Calculated properties

C9H10HoN3O9 (space group P-1, triclinic) was studied in r2SCAN+rVV10 shifted to the HSE06 gap, where its zero-frequency electronic refractive index equals 1.74, its electronic contribution to the dielectric constant equals 3.03, its refractive index at a wavelength of 589 nm equals 1.79, its optical birefringence (λ → ∞) equals 0.353, its birefringence at a wavelength of 589 nm equals 0.407 and its Abbe number (νd) equals 22.
Within r2SCAN+rVV10, C10H12I4N2Pb (space group P21/c) is found to have an electron mass parallel to the c-axis of 0.33 mₑ and an electron effective mass along [010] of 0.34 mₑ.
Within DFT-r2SCAN, RhNi5Co6 (space group Cmmm, orthorhombic) is found to have a heat of formation of 0.00 eV/atom.
PtNa2F6 (space group P321, trigonal) was studied in DFT-r2SCAN, where its minimum Pt–F interatomic distance equals 1.94 angstrom and its minimum Na–F interatomic distance equals 2.22 angstrom.
Within DFT-r2SCAN, CoYbH3 (space group Pm-3m, cubic) is found to have a net spin moment of 0.00 Bohr magnetons per atom.
Within DFT-r2SCAN, AgCu3Sr2Ge4 (space group P-4m2, tetragonal) is found to have a ρλ product along the least favorable axis of 17.7 ×10⁻¹⁶ Ω m².
Al3ZnHf2 (space group R-3m, rhombohedral) was studied in DFT-r2SCAN, where its calculated band-gap energy equals 0.00 eV.
Within DFT-r2SCAN, Pt3Pu5 (space group P6_3/mcm, hexagonal) is found to have an interband imaginary permittivity ε″ at 0.5 eV of 88, an interband imaginary permittivity ε″ at 0.75 eV of 61, an interband imaginary permittivity ε″ at 1 eV of 49, an interband imaginary permittivity ε″ at 1.25 eV of 40, an interband imaginary permittivity ε″ at 1.5 eV of 31 and an interband imaginary permittivity ε″ at 2 eV of 25.
Within r2SCAN+U+rVV10, AuCu2Cl6 (space group C2/c, monoclinic) is found to have a Cu magnetic moment of 0.32 Bohr magnetons.
BiPd6Sb (space group P4/mmm, tetragonal) was studied in DFT-r2SCAN, where its interband imaginary permittivity ε″ at 0.5 eV equals 38, its interband imaginary permittivity ε″ at 0.75 eV equals 23, its interband imaginary permittivity ε″ at 1 eV equals 20, its interband imaginary permittivity ε″ at 1.25 eV equals 20, its interband imaginary permittivity ε″ at 1.5 eV equals 27 and its interband imaginary permittivity ε″ at 2 eV equals 33.
RuLa2 (space group Pnma, orthorhombic) was studied in DFT-r2SCAN, where its plasma energy equals 1.90 eV, its vF,rms equals 3.12 ×10⁵ m/s, its electrical resistivity times electron MFP equals 46.5 ×10⁻¹⁶ Ω m², its minimum plasma frequency equals 1.59 eV, its largest principal plasma frequency equals 2.21 eV and its electrical resistivity times electron mean free path (ρ·λ) for transport along the best axis equals 35.8 ×10⁻¹⁶ Ω m².
Within DFT-r2SCAN, ZnNb4C2 (space group Cmcm, orthorhombic) is found to have an average Nb Bader charge of 1.23 e, an average Zn Bader charge of -1.07 e and an average C Bader charge of -1.92 e.